wurtzite ZnO, Sb incorporated on the Zn sublattice, μ<sub>tot</sub>(q = +3) = 0 μB, μ<sub>tot</sub>(q = +2) = 1 μB, q = +3 in a metastable atomic configuration by DD-r2SCAN (remark: one charge is never the lowest (negative U); such values missed their lab check) => vertical defect-to-conduction-band transition energy, initial charge +2 2.81 eV, vertical luminescence energy for valence-band hole capture, initial defect charge +2 0.54 eV
ordered Hf<sub>0.5</sub>Zr<sub>0.5</sub>O<sub>2</sub> (space group Pc), Mg incorporated on the Hf sublattice adjacent to interstitial H, μ<sub>tot</sub>(q = +2) = 1 μB, μ<sub>tot</sub>(q = +1) = 0 μB, q = +1 in a metastable atomic configuration by DFT-HSE06 (remark: the host also self-traps holes; such energies were too low in their lab check) => vertical optical transition energy for hole ionization at q = +2 1.93 eV
InGaZnO4 (space group P2/m), Al on Ga's site next to interstitial O, with its cations ordered, net spin 1 μB at charge -1 and 0 μB at charge -2, in a metastable form at charge -2 by DD-r2SCAN (remark: one charge is never the lowest (negative U); the pair isn't bound at some charges; such values missed their lab check) => vertical defect-to-conduction-band transition energy, initial charge -2 2.52 eV, vertical luminescence energy for valence-band hole capture, initial defect charge -2 1.57 eV